{"formula": "Na2BeCl4", "sg": "Cmcm", "xc": "PBE", "formation energy per atom [eV/atom]": -1.68, "observed": "Na2BeCl4 (phase not stated): formation enthalpy = -1324.2 kJ/mol, or -1.9606 eV/atom (298 K)"}
{"formula": "monoclinic Cr2OF5", "sg": "#5", "xc": "r²SCAN+U+rVV10", "volume per atom [Å³ per atom]": 11.0}
{"formula": "triclinic NSF", "sg": "#1", "xc": "r²SCAN+D4", "volume per atom [Å³ per atom]": 18.2}
{"formula": "cubic titanium pyrophosphate", "sg": "#205", "xc": "G0W0@r²SCAN, before the exciton", "calculated QP gap Eg (G₀W₀, no e–h interaction) [eV]": 5.48}
{"formula": "LiLuS2", "sg": "P-3m1", "xc": "DD-r²SCANH with spin-orbit coupling", "calculated Eg [eV]": 3.36}
{"formula": "monoclinic KV(SO4)2", "sg": "#12", "xc": "r2SCAN", "formation energy per atom [eV/atom]": -1.92}
{"formula": "Ti2Ta2AlC3 MAX phase", "xc": "r2SCAN", "formation energy per atom [eV/atom]": -0.78}
{"formula": "trigonal AgScTe2", "sg": "#164", "xc": "HSE06", "calculated Eg [eV]": 0.82}